Simulation summary

crystal & space group & theory & R at λ = 450 nm [%] & R at λ = 550 nm [%] & R at λ = 633 nm [%] & R at λ = 650 nm [%] \\
\hline
Y$_5$HfIr$_6$ & Cmmm, orthorhombic & r2SCAN & 33 & 47 & 61 & 62 \\
Y$_3$Mg$_4$Pd$_4$ & Immm, orthorhombic & r2SCAN & 53 & 64 & 70 & 71 \\
Pd$_8$In$_2$Bi & P4/mmm, tetragonal & r2SCAN & 59 & 66 & 67 & 67 \\
RuSn & Pm$\bar{3}$m, cubic & r2SCAN & 44 & 55 & 52 & 50 \\
Cr$_3$Mn & P4/mmm, tetragonal & r2SCAN & 45 & 42 & 44 & 45 \\
Y$_3$Cu$_9$Zn$_2$ & Immm, orthorhombic & r2SCAN & 57 & 61 & 67 & 68 \\
IrPd5 & Cmmm & r2SCAN & 71 & 75 & 76 & 77 \\
Zr$_5$Zn$_4$Ga & P4/mmm, tetragonal & r2SCAN & 54 & 57 & 55 & 54 \\
ZrTi2GaC & P4/mmm & r2SCAN & 56 & 52 & 47 & 46 \\
ScTiCu$_4$Ga$_2$ & P4/mmm, tetragonal & r2SCAN & 43 & 38 & 45 & 47 \\
YMg$_4$Rh$_5$ & P4/mmm, tetragonal & r2SCAN & 48 & 55 & 59 & 60 \\
LiSrSnN & I4mm, tetragonal & r2SCAN & 37 & 26 & 43 & 46 \\
TiPdCuAl & F$\bar{4}$3m, cubic & r2SCAN & 42 & 41 & 48 & 48 \\
BaCuIn & Pnma, orthorhombic & r2SCAN & 56 & 53 & 55 & 56 \\
Ba2SmCu3O7 & Pmmm & r2SCAN & 20 & 19 & 22 & 24 \\
SrCuZn2 & R3m & r2SCAN & 59 & 65 & 64 & 65 \\
Sn$_4$Sb$_2$P & R$\bar{3}$m, rhombohedral & r2SCAN+rVV10 & 80 & 79 & 78 & 77 \\
PtCu$_2$Zn$_6$ & P$\bar{3}$m1, trigonal & r2SCAN & 64 & 63 & 70 & 72 \\
V$_4$MoMn$_5$ & P4/mmm, tetragonal & r2SCAN & 48 & 47 & 49 & 49 \\
Y$_3$CBi & Pm$\bar{3}$m, cubic & r2SCAN & 32 & 28 & 39 & 43 \\
Co$_6$RhIr & P$\bar{6}$m2, hexagonal & r2SCAN & 69 & 68 & 66 & 66 \\
Y3RhPt2Sn3 & P-62m & r2SCAN & 44 & 47 & 48 & 49 \\
Ag2SbAsTe4 & P2/m & r2SCAN+rVV10 & 79 & 77 & 74 & 73 \\
ScHfZnGa & F$\bar{4}$3m, cubic & r2SCAN & 50 & 56 & 58 & 59 \\